- La(C4H4O6)(H2O)7⁺ (aq), capped square antiprismatic, singlet, ligand bound by 2 carboxyl O, protonated at alcohol O ×2; ligand, in any protonation state: L-tartrate: B3LYP-D4/C-PCM with 12 explicit outer waters La–O(ligand carboxyl) bond distance (mean) 2.600 Å, average La–OH₂ bond length 2.681 Å, no. of H-bonds donated to outer H₂O 11, number of solute–outer water hydrogen bonds with the solute as acceptor 6